At the PET-MAD, by classical dynamics level, RbLiTl2O4 [R3m] (element: Li, temperature: 600, vacancies: 2) shows a log10 of Li's tracer diffusion coefficient (or its upper limit) at 600 K with 2% of its sites empty, in dynamics under a universal potential of -5.29 cm²/s, a log10 of Li's ionic conductivity (or its upper limit) at 600 K with 2% of its sites empty, in dynamics under a universal potential of -0.80 S/cm and an activation energy of Li's diffusion with 2% of its sites empty, in dynamics under a universal potential of 0.26 eV.

At the PET-MAD, by classical dynamics level, orthorhombic Li₂ZnS₂ [Fdd2, no. 43] (element: Li, temperature: 600, vacancies: 2) shows a log10 of Li's tracer diffusion coefficient (or its upper limit) at 600 K with 2% of its sites empty, in dynamics under a universal potential of -5.93 cm²/s, a log10 of Li's ionic conductivity (or its upper limit) at 600 K with 2% of its sites empty, in dynamics under a universal potential of -0.83 S/cm and an activation energy of Li's diffusion with 2% of its sites empty, in dynamics under a universal potential of 0.44 eV.